DFT results

At the harmonic transition-state theory on optB88-vdW//rev-vdW-DF2 level, H transfer from HCOOH* to hfac* to form Hhfac* and HCOO* on the Ir(111) surface (Hhfac: hexafluoroacetylacetone (enol), hfac: hexafluoroacetylacetonate) (remark: the same calculation in rev-vdW-DF2 missed its lab check on barriers) shows a log10 of the reverse rate constant in s⁻¹ at 300 °C, per site at unit coverages of 8.8.
According to harmonic transition-state theory on optB88-vdW//rev-vdW-DF2, Si$_2$H$_6$* dissociation to SiH$_3$SiH$_2$* + H* over Br-precovered (8.8 nm⁻²), Si-terminated C54-TiSi$_2$(111) (supercell area of 1.36 nm²) (remark: the same calculation in rev-vdW-DF2 missed its lab check on clean surfaces' barriers; the surface itself rearranges; the layer rearranges into a higher form than its reference, and a lower one may exist; an adsorbed state may be short-lived; the layer has a lower arrangement that the search missed; the search may have missed a lower arrangement of the layer; may include a further rebuilding of the surface; the layer is metastable) has a log10 of the reverse rate constant in s⁻¹ at 300 °C, per site at unit coverages of 3.8.
At the harmonic transition-state theory on rev-vdW-DF2 level, the reaction NH3* + O* → NH2* + OH* on Si-terminated tetragonal MoSi2(112) (remark: this method missed its lab check on barriers; the surface itself rearranges; the barrier may be too low, as DFT didn't follow the whole path) shows a log10 of the reverse rate constant in s⁻¹ at 300 °C, per site at unit coverages of 5.5.
At the harmonic transition-state theory on optB88-vdW//rev-vdW-DF2 level, the reaction NbI5* + Si* → NbI4* + SiI* on Si-terminated NbSi2(10-12) (remark: the same calculation in rev-vdW-DF2 missed its lab check on barriers; the surface itself rearranges; a pose with a barely broken bond is lower; only an estimate, as no saddle converged) shows a log10 of the reverse rate constant in s⁻¹ at 300 °C, per site at unit coverages of -2.1.
According to harmonic transition-state theory on RPBE//rev-vdW-DF2, the reaction CH2CNCH2* → CH2NCCH* + H* on Ni/Si-terminated NiSi(111) has a log10 of the reverse rate constant in s⁻¹ at 300 °C, per site at unit coverages of 3.5.
According to harmonic transition-state theory on rev-vdW-DF2, the reaction TaH3(cyclo[CCHCHCHCH])(Cp)* → TaH3(Cp)* + cyclo[CCHCHCHCH]* on Si-terminated TaSi2(10-12) (remark: this method missed its lab check on barriers; the surface itself rearranges; the barrier may be too low, as DFT didn't follow the whole path) has a log10 of the reverse rate constant in s⁻¹ at 300 °C, per site at unit coverages of 0.7.
At the harmonic transition-state theory on r2SCAN+rVV10//rev-vdW-DF2 level, scission of surface-bound Zn(C$_2$H$_5$)$_2$ into surface-bound Zn(C$_2$H$_5$) and C$_2$H$_5$ on Rh(111) (remark: the same calculation in rev-vdW-DF2 missed its lab check on barriers; it probably has a faster way to split; no saddle, as the path falls straight to the products; the slab's lower magnetic state isn't used; a reactant or product has no intact minimum) shows a log10 of the reverse rate constant in s⁻¹ at 300 °C, per site at unit coverages of 4.8.
According to harmonic transition-state theory on optB88-vdW//rev-vdW-DF2, the reaction Ni(iPr-dad)2* + O* → Ni(CH3CH(CH3)NCHCHNC(CH3)CH3)(iPr-dad)* + OH* on Ni(111) (iPr-dad: 1,4-diisopropyl-1,4-diazabutadiene) (remark: the same calculation in rev-vdW-DF2 missed its lab check on barriers) has a log10 of the reverse rate constant in s⁻¹ at 300 °C, per site at unit coverages of -1.1.
At the harmonic transition-state theory on RPBE//rev-vdW-DF2 level, Al(C2H5)2(ads) + TiI4(ads) → Al(C2H5)2I(ads) + TiI3(ads) on Al-terminated γ-TiAl(110) (remark: the saddle has no imaginary mode on a rigid slab; may include the slab's own magnetism; the program warned about an electronic state; close to its periodic image, so may depend on the cell's size; a reactant or product has no intact minimum) shows a log10 of the reverse rate constant in s⁻¹ at 300 °C, per site at unit coverages of 10.8.
According to harmonic transition-state theory on optB88-vdW//rev-vdW-DF2, the dissociation step cyclo[C(CH$_3$)(SiCl)CHCHCHCH]_ads → CpMe_ads + SiCl_ads on the PtSi(011) slab terminated by Si (bulk cell axes b < a < c) (remark: the same calculation in rev-vdW-DF2 missed its lab check on barriers; no saddle, as the path falls straight to the products) has a log10 of the reverse rate constant in s⁻¹ at 300 °C, per site at unit coverages of 7.7.
According to harmonic transition-state theory on rev-vdW-DF2, the Si$_2$H$_6$* → SiH$_3$SiH$_2$* + H* step on the Si-terminated IrSi(011) slab (axes b < a < c) (remark: this method missed its lab check on barriers; an adsorbate has partly split; it probably has a faster way to split) has a log10 of the reverse rate constant in s⁻¹ at 300 °C, per site at unit coverages of -6.0.
According to harmonic transition-state theory on r2SCAN+rVV10//rev-vdW-DF2, SiI$_2$OC(CH$_3$)(CHC(CH$_3$)(O))(a) → SiIOC(CH$_3$)(CHC(CH$_3$)(O))(a) + I(a) on CoSi (100) with Co/Si termination (remark: the same calculation in rev-vdW-DF2 missed its lab check on barriers; close to its periodic image, so may depend on the cell's size; only an estimate, as no saddle converged; the slab's lower magnetic state isn't used) has a log10 of the reverse rate constant in s⁻¹ at 300 °C, per site at unit coverages of 7.0.
According to harmonic transition-state theory on optB88-vdW//rev-vdW-DF2, CH$_3$N(ads) → CH$_3$(ads) + N(ads) on Si-terminated CoSi$_2$(111) (remark: the same calculation in rev-vdW-DF2 missed its lab check on barriers; the surface itself rearranges; a lower minimum than the products' lies just after the saddle) has a log10 of the reverse rate constant in s⁻¹ at 300 °C, per site at unit coverages of -4.5.
According to harmonic transition-state theory on rev-vdW-DF2, the elementary step RuCl2(CO)2* → RuCl2(CO)* + CO* on Ru(0001) at an N precoverage of 5.9 nm⁻² (1.02 nm² surface supercell) (remark: this method missed its lab check on clean surfaces' barriers; the layer rearranges into a higher form than its reference, and a lower one may exist; the barrier may be too high, as the path starts above the reactants' lowest state; the saddle has no imaginary mode on a rigid slab) has a log10 of the reverse rate constant in s⁻¹ at 300 °C, per site at unit coverages of 1.2.
According to harmonic transition-state theory on RPBE//rev-vdW-DF2, the reaction Cu(hfac)(cod)* + H* → Cu(cod)* + Hhfac* on Cu(111) (Hhfac: hexafluoroacetylacetone (enol), cod: 1,5-cyclooctadiene, hfac: hexafluoroacetylacetonate) (remark: a lower minimum than the products' lies just after the saddle; DFT didn't follow the whole path) has a log10 of the reverse rate constant in s⁻¹ at 300 °C, per site at unit coverages of 3.2.
According to harmonic transition-state theory on optB88-vdW//rev-vdW-DF2, CH$_3$C(C)NC* → CH$_3$CC* + CN* on Al/Co-terminated CoAl(110) (remark: the same calculation in rev-vdW-DF2 missed its lab check on barriers) has a log10 of the reverse rate constant in s⁻¹ at 300 °C, per site at unit coverages of 3.6.
At the harmonic transition-state theory on rev-vdW-DF2 level, the reaction Al(CH3)2* + WF6* → Al(CH3)2F* + WF5* on W(110) (remark: this method missed its lab check on barriers; a bond is so stretched that an adsorbate may be little more than its pieces; only an estimate, as no saddle converged) shows a log10 of the reverse rate constant in s⁻¹ at 300 °C, per site at unit coverages of -8.1.
At the harmonic transition-state theory on r2SCAN+rVV10//rev-vdW-DF2 level, the reaction Ti(N(CH3)2)2Cl* + Al(CH3)3Cl* → Ti(N(CH3)2)2(CH3)Cl* + Al(CH3)2Cl* on Al-terminated Al3Ti(110) (remark: the same calculation in rev-vdW-DF2 missed its lab check on barriers; an adsorbate has partly split; may include the slab's own magnetism) shows a log10 of the reverse rate constant in s⁻¹ at 300 °C, per site at unit coverages of 1.1.
At the harmonic transition-state theory on r2SCAN+rVV10//rev-vdW-DF2 level, the reaction Al(Cp)* → Al* + (Cp)* on Al-terminated θ-CuAl2(001) precovered with 10.9 Al per nm² (supercell area of 1.46 nm²) (remark: the same calculation in rev-vdW-DF2 missed its lab check on clean surfaces' barriers; an adsorbed state may be short-lived) shows a log10 of the reverse rate constant in s⁻¹ at 300 °C, per site at unit coverages of 5.3.
According to harmonic transition-state theory on r2SCAN+rVV10//rev-vdW-DF2, the reaction O2* → 2 O* on Al-terminated Al3Ta(110) (remark: the same calculation in rev-vdW-DF2 missed its lab check on barriers; it probably has a faster way to split; no saddle, as the path falls straight to the products; a reactant or product has no intact minimum) has a log10 of the reverse rate constant in s⁻¹ at 300 °C, per site at unit coverages of -34.1.
According to harmonic transition-state theory on RPBE//rev-vdW-DF2, the loss of one H atom from adsorbed C$_2$H$_6$ to the Al/Sc-terminated Al$_3$Sc(111) surface, leaving C$_2$H$_5$* and H* has a log10 of the reverse rate constant in s⁻¹ at 300 °C, per site at unit coverages of 4.0 and a log10 of the reactive uptake coefficient per gas-surface collision at T = 300 °C of -16.2.
At the harmonic transition-state theory on rev-vdW-DF2 level, the surface reaction SiI(ads) + H(ads) → HI(ads) + Si(ads) on Ni-terminated δ-Ni$_2$Si(100) (lattice parameters b < a < c) (remark: this method missed its lab check on barriers; the surface itself rearranges; a lower path, on which other bonds change too, may exist) shows a log10 of the reverse rate constant in s⁻¹ at 300 °C, per site at unit coverages of 9.8.
At the harmonic transition-state theory on RPBE//rev-vdW-DF2 level, SiBr$_3$Cl(ads) → SiBr$_3$(ads) + Cl(ads) on Si-terminated Mo$_3$Si(110) (remark: DFT didn't follow the whole path) shows a log10 of the reverse rate constant in s⁻¹ at 300 °C, per site at unit coverages of -0.4 and a log10 of the reactive uptake coefficient per gas-surface collision at T = 300 °C of -11.3.
According to harmonic transition-state theory on optB88-vdW//rev-vdW-DF2, decomposition of surface-bound SiH$_3$SiH$_2$SiH$_2$ to SiH$_2$SiH$_2$* and SiH$_3$* on Ru/Si-terminated CsCl-type RuSi (110) (remark: the same calculation in rev-vdW-DF2 missed its lab check on barriers; a bond is so stretched that an adsorbate may be little more than its pieces; the saddle has no imaginary mode on a rigid slab; an earlier saddle may be higher; further bonds break past the saddle) has a log10 of the reverse rate constant in s⁻¹ at 300 °C, per site at unit coverages of 2.0.
According to harmonic transition-state theory on RPBE//rev-vdW-DF2, W(CH$_3$)$_6$(a) → W(CH$_2$)(CH$_3$)$_5$(a) + H(a) on the Si-terminated (112) face of the tetragonal polymorph of WSi$_2$ (remark: only an estimate, as no saddle converged) has a log10 of the reverse rate constant in s⁻¹ at 300 °C, per site at unit coverages of -4.7 and a log10 of the reactive uptake coefficient per gas-surface collision at T = 300 °C of -17.2.
At the harmonic transition-state theory on rev-vdW-DF2 level, the loss of one H atom from adsorbed AlHF to the Mo(110) surface, leaving AlF* and H* (remark: this method missed its lab check on barriers) shows a log10 of the reverse rate constant in s⁻¹ at 300 °C, per site at unit coverages of 10.3.
According to harmonic transition-state theory on r2SCAN+rVV10//rev-vdW-DF2, the reaction CN* → C* + N* on Si/Ti-terminated Ti5Si3(0001) (remark: the same calculation in rev-vdW-DF2 missed its lab check on barriers; run without spin, with rev-vdW-DF2's change with spin added; the program warned about an electronic state; a lower minimum than the products' lies just after the saddle) has a log10 of the reverse rate constant in s⁻¹ at 300 °C, per site at unit coverages of -13.9.
At the harmonic transition-state theory on rev-vdW-DF2 level, the loss of one Br atom from adsorbed Ti(NH$_3$)Br$_2$ to the N/Ti-terminated TiN(100) surface, leaving Ti(NH$_3$)Br* and Br* (remark: this method missed its lab check on barriers; a lower minimum than the products' lies just after the saddle) shows a log10 of the reverse rate constant in s⁻¹ at 300 °C, per site at unit coverages of 13.1.
At the harmonic transition-state theory on rev-vdW-DF2 level, MoOCl$_4$(ads) → MoOCl$_3$(ads) + Cl(ads) on Si-terminated Mo$_5$Si$_3$(110) (remark: this method missed its lab check on barriers; a bond is so stretched that an adsorbate may be little more than its pieces; it probably has a faster way to split) shows a log10 of the reverse rate constant in s⁻¹ at 300 °C, per site at unit coverages of 1.2.
At the harmonic transition-state theory on RPBE//rev-vdW-DF2 level, the reaction SiCl(CH3)3* → SiCl(CH3)2* + CH3* on Co(0001) (remark: the path may rise further; only an estimate, as no saddle converged; further bonds break past the saddle) shows a log10 of the reverse rate constant in s⁻¹ at 300 °C, per site at unit coverages of -0.7 and a log10 of the reactive uptake coefficient per gas-surface collision at T = 300 °C of -21.3.